Computed values

## orthorhombic nickel monosilicide (Pnma), H-O pair, with H interstitial and O substituting off-center for Ni,, MnP-structured host, 96-site supercell, separation 2.02 Å, disjoint first-neighbour shells, local environment of H: 1 Ni, 2 Si and of O: 3 Si
r2SCAN results
change in total relaxation volume on association of the two defects: -0.2 Å^3
greatest distance moved by a host atom: 0.37 Å
partial charge on hydrogen from Bader analysis: -0.40 e
closest H-Ni contact: 1.54 Å
partial charge on oxygen from Bader analysis: -1.73 e
closest O-Si contact: 1.74 Å

## cubic copper (Fm-3m), substitutional Ti-F pair (both on Cu sites), 108-site supercell, pair separation 4.43 Å, ideal site separation 4.37 Å, 1 common host neighbor
r2SCAN results
change in total relaxation volume on association of the two defects: 0.0 Å^3
greatest distance moved by a host atom: 0.07 Å
partial charge on titanium from Bader analysis: 1.39 e
closest Ti-Cu contact: 2.55 Å
offset Δr(Ti) from the lattice site: 0.00 Å
partial charge on fluorine from Bader analysis: -0.75 e

## Ru (P63/mmc), N-O pair (interstitial N and interstitial O), 96-site supercell, 4.14 Å apart, sharing no host neighbours, N beside 6 Ru, O beside 4 Ru
r2SCAN results
change in total relaxation volume on association of the two defects: -0.1 Å^3
greatest distance moved by a host atom: 0.39 Å
partial charge on nitrogen from Bader analysis: -1.09 e
closest N-Ru contact: 1.98 Å
partial charge on oxygen from Bader analysis: -0.96 e
closest O-Ru contact: 1.88 Å